YNi3Cu2 (P6/mmm, #191), substitutional cobalt on the nickel site (CoNi), 1 in 18 | r2SCAN | DOS near E_F (about ±0.4 eV): 0.725 states/eV per atom | spin polarization near the Fermi level: -14.16 % | net spin magnetisation per cell: 3.02 Bohr magnetons | largest atomic spin magnetic moment: 1.784 Bohr magnetons
Sc6Al2N (Fm-3m, #225) | HLE17 | DOS near E_F (about ±0.4 eV): 0.899 states/eV per atom
CuBSe2 (Pna2_1, #33) | HSE06 | theoretical max. energy gap near E_F: 2.633 eV | theoretical HOMO-LUMO gap: 2.633 eV
La2FeSnO6 (R-3, #148), substitutional yttrium on the lanthanum site (YLa), 1 in 6 | HSE12s (remark: not the ground state) | theoretical HOMO-LUMO gap: 3.365 eV | net spin magnetisation per cell: 12 Bohr magnetons | largest atomic spin magnetic moment: 3.666 Bohr magnetons
Cd3Zn3S2Te2Se2 (Pm, #6) | PET-OMAD-S (machine-learned potential) | incompressibility: 54 GPa
purple plague (AuAl2) (Fm-3m, #225) | LDA | DOS near E_F (about ±0.2 eV): 0.305 states/eV per atom | mean Fermi speed: 10.91 10⁵ m/s
Pb2SnSSe2(11-20) surface (P-3m1, #164), 4.2 Å film | HISS | CBM depth below vacuum: 3.13 eV
NbNiSi (P4/nmm), In substituting for Si, 1 in 8 | PBEsol | energy of substitution: 3.11 eV
MnN (I4/m, #87) | r2SCAN | average volume per atom: 10.6 Å3/atom
ordered SrPd2As1.5Sb0.5 (P-4m2, #115), neutral strontium monovacancy (VSr), 30-atom cell | r2SCAN | DOS near E_F (about ±0.4 eV): 0.506 states/eV per atom
BaRhIn2(001) surface (Cmcm, #63), 16.0 Å film | r2SCAN | DOS near E_F (about ±0.2 eV): 0.573 states/eV per atom
AuAlS2(001) surface (C2/c, #15), 5.8 Å film | r²SCAN+SOC | ionization energy: 6.03 eV
TaW3S2Se6 (P-6m2, #187), neutral antisite sulfur on the selenium sublattice (SSe) (site 2 of 3), 48-atom cell | HSE06+D3(BJ) | DOS near E_F (about ±0.4 eV): 0.143 states/eV per atom
Ba2Au6ZnGa (R-3m), Si substituting for Ga, 1 in 4 | r2SCAN | energy of substitution: 0.06 eV
Pt2NiAg (R-3m, #166) | PBEsol | average volume per atom: 14.3 Å3/atom
MoCo5Pt6(001) surface (Immm, #71), 5.7 Å film | r2SCAN (remark: doubtful: it includes the strain energy of another functional's geometry) | surface energy per unit area: 2.22 J/m²